crystal, symmetry, functional, modulus of rigidity [GPa], Young's modulus [GPa], Poisson's ratio, density [g/cm³], bulk modulus under hydrostatic loading [GPa], universal elastic anisotropy index
Y2CuZn4Al3, P-4m2, r2SCAN, 43.1, 111, 0.29, 5.41, 86.7, 0.29
WO(SO4)2, "P21/c, monoclinic", r2SCAN+rVV10, 12.1, 29.6, 0.22, 4.04, 17.0, 1.9
Hf6CoAl2, "P-62m, hexagonal", r2SCAN, 70.0, 177, 0.26, 11.3, 124, 0.05
Ba2Sr3InAl5, "P-6m2, hexagonal", r2SCAN, 17.0, 43.1, 0.27, 3.83, 30.9, 0.51
ScZr2Ni3, "P4/mmm, tetragonal", r2SCAN, 37.3, 102, 0.36, 6.91, 124, 0.02
SrIr2Al2, "P4/nmm, tetragonal", r2SCAN, 46.5, 124, 0.33, 9.22, 119, 0.13
SrGaF5, C2/c, r2SCAN, 26.4, 70.4, 0.33, 3.86, 70.1, 7.4
Pt6AgSn, "P4/mmm, tetragonal", r2SCAN, 48.3, 135, 0.40, 18.2, 220, 0.72